First-principles data

r²SCAN gives Cu16 S8 Se24 Sn8 Ti1 Zn7 (space group P1, no. 1) (remark: the magnetic order is undecided) a net magnetic moment μ of 0.03 μB/atom. r²SCAN gives KScS2 (space group R-3m) a net magnetic moment μ of 0.00 μB/atom. r²SCAN+rVV10 predicts that As8 Bi7 S24 W1 (space group P1, no. 1) has a net magnetic moment μ of 0.00 μB/atom. r²SCANh gives In16 O32 Pb1 Zn7 (space group P-43m, no. 215) a net magnetic moment μ of 0.00 μB/atom. r²SCAN+U gives Ni(VO)2(PO4)2·4H2O (space group I4/m, no. 87) (remark: the magnetic order is undecided) a net magnetic moment μ of 0.15 μB/atom. r²SCAN+rVV10 gives Ga2S3 (space group P-3m1) a net magnetic moment μ of 0.00 μB/atom. r²SCAN+U predicts that pre-perovskite lead titanate (space group I4/m, no. 87) has a net magnetic moment μ of 0.00 μB/atom. r²SCAN+rVV10 predicts that I1 Pt1 Sb1 (space group P42/mmc, no. 131) has a net magnetic moment μ of 0.00 μB/atom. HSE gives Ca2 La1 O6 Ta1 (space group Pc, no. 7) a net magnetic moment μ of 0.00 μB/atom. HSE gives B2 Ca2 Mg1 O6 (space group C2/m, no. 12) a net magnetic moment μ of 0.00 μB/atom. r²SCAN predicts that V-phase Ti4Ni4Si7 has a net magnetic moment μ of 0.00 μB/atom. r²SCAN predicts that Ba2 Pd1 Sr1 (space group Immm, no. 71) has a net magnetic moment μ of 0.00 μB/atom. r²SCAN gives C2 Nb4 Zn1 (space group P63/mmc, no. 194) a net magnetic moment μ of 0.00 μB/atom. r²SCAN gives Ni5 Pt4 (space group I4/mmm, no. 139) a net magnetic moment μ of 0.65 μB/atom. r²SCAN+rVV10 gives Ba1 Bi2 Ga1 (space group Cccm, no. 66) a net magnetic moment μ of 0.00 μB/atom. r²SCAN+rVV10 predicts that Eu11 Sb12 Zn6 (space group C2/m, no. 12) (remark: the magnetic order is undecided) has a net magnetic moment μ of 2.65 μB/atom. r²SCAN predicts that B3 Ba5 F1 O9 (space group Pnma, no. 62) has a net magnetic moment μ of 0.00 μB/atom. r²SCAN+rVV10 gives LiBeBO3 (space group P-1) a net magnetic moment μ of 0.00 μB/atom. r²SCAN gives Ca24 Fe1 O36 Ru5 (space group P-3, no. 147) (remark: the magnetic order is undecided) a net magnetic moment μ of 0.00 μB/atom. r²SCAN+rVV10 gives Li1 P1 Pr1 (space group P4/nmm, no. 129) (remark: 4f moments left out) a net magnetic moment μ of 0.00 μB/atom. HSE predicts that BeZnSi2As4 (space group I-42m) has a net magnetic moment μ of 0.00 μB/atom. r²SCAN predicts that ZrIrSn (space group P-62m) has a net magnetic moment μ of 0.00 μB/atom. r²SCAN+rVV10 gives Hg2In2S (space group R-3m) a net magnetic moment μ of 0.00 μB/atom. r²SCAN predicts that N3 Y1 Zr2 (space group Immm, no. 71) has a net magnetic moment μ of 0.00 μB/atom.